Calculated properties

With HSE, we obtain for a vacancy–Si defect pair (v_N–Si_N) in β-Si3N4 in P63/m, hexagonal (in its lowest form at each charge) (remark: not checked against measurements) a change in defect formation energy at -1.5% volumetric strain under hydrostatic deformation, charge state -2, Fermi level at the VBM of 240 meV, a change in defect formation energy at +1.5% volumetric strain under hydrostatic deformation, charge state -2, Fermi level at the VBM of -261 meV, a ΔE_form (-2% biaxial strain, (001) plane, q = -2, EF at VBM) of 99 meV, a ΔE_form (+2% biaxial strain, (001) plane, q = -2, EF at VBM) of -320 meV, a strain-induced shift in formation energy for the lowest-energy defect orientation, uniaxial stress along [100], -1% strain, q = -2, EF = E_VBM of -145 meV and a strain-induced shift in formation energy for the lowest-energy defect orientation, uniaxial stress along [100], +1% strain, q = -2, EF = E_VBM of -150 meV.
Calculations on substitutional Sb on the Zn site (Sb_Zn) in zincite (ZnO) (charge +3, atom: Zn with 3 O at 1.90 Å, 5.4 Å from the defect) with r²SCAN yield a ground-state q_Bader(Zn) of 1.23 e and a Δq_Bader(Zn) relative to the pristine bulk of -0.04 e.
Calculations on ion-pair production in the gas phase (e + InBr3 → InBr2⁺ + Br⁻ + e) with PBE0-D3(BJ)//ωB97X-D3(BJ) (remark: not checked against measurements) yield a minimum energy thermochemically required for the reaction at 0 K of 7.68 eV.
With optB88-vdW//rev-vdW-DF2, we obtain for the dissociation of adsorbed HCO into adsorbed CH and O on the Co/Si-terminated CoSi(100) surface (remark: the same calculation in rev-vdW-DF2 missed its lab check) a barrier height from the adsorbed reactant to the transition state of 0.85 eV.
Calculations on hexagonal lead tantalum sulfide (PbTa3S6) in P63/mcm, hexagonal (r2SCAN structure) with LAK + Boltzmann transport with a constant relaxation time (remark: the same calculation in r2SCAN missed its lab check on Hall coefficients for a constant mean free path; so anisotropic that a polycrystal's value can lie far from the mean) yield a low-field ordinary Hall constant at 295 K for a field applied along the a direction (positive if hole-like) of 6.86 ×10⁻¹⁰ m³/C, an ordinary Hall coefficient R0 in the low-field limit (T = 295 K, H ∥ c, negative for electrons) of 15.1 ×10⁻¹⁰ m³/C and a direction-averaged initial slope dρ_H/dB of the ordinary Hall resistivity at 295 K (negative if electron-like) of 9.62 ×10⁻¹⁰ m³/C.
With optB88-vdW//rev-vdW-DF2, we obtain for the formation of Ta(NH2)* and (CH3)3CN* from Ta((CH3)3CN)(NH2)* on the N-terminated (10-11) facet of ε-phase TaN (remark: the same calculation in rev-vdW-DF2 missed its lab check) a barrier height from the adsorbed reactant to the transition state of 1.19 eV.
Calculations on an interstitial O2 molecule in amorphous In-Ga-Zn oxide (In:Ga:Zn = 2:3:1) (at a site beside a void where it rests at charge 0 as a triplet O2 molecule, with O bonded to no metal, and O bonded to no metal, Fermi level at the conduction band minimum, against O2 gas) with HSE (remark: a learned potential made the glass; not checked against measurements, and a related check on crystals missed; without dispersion; one site in one model; includes a lasting rearrangement of the glass) yield a charged-state formation energy (q = -2) of -0.49 eV.
With r²SCAN, we obtain for moncheite (PtTe2) (r2SCAN structure) (remark: without dispersion, so weakly bound layers or chains may lie too far apart) a vF (Fermi-surface average) of 6.14 ×10⁵ m/s.